Compound, Symmetry, Case, Method, Result
tetragonal RhNb8, No. 139, "(1 1 0) surface plane, 6.8 Å film", PBEsol+DMFT, largest lasting moment of a d shell in the paramagnet 0.172 μB; largest instantaneous moment of a d shell 1.785 μB; mass enhancement of the quasiparticles 1.141
rhombohedral Al3GaMg2O8, No. 160, "phosphorus on the oxygen site (next to 3 Al and 1 Mg), 1 in 32", DFT (LDA), calculated gap between filled and empty levels 0.000 eV
Hf2CrN3, Immm, "(001) surface, 9.2 Å film", PBEsol+DMFT, largest lasting moment of a d shell in the paramagnet 2.734 μB; largest instantaneous moment of a d shell 3.050 μB
Ba4Sr4Ca5, I4/m, "(100) surface, 22.2 Å film", AM05, work function 0.59 eV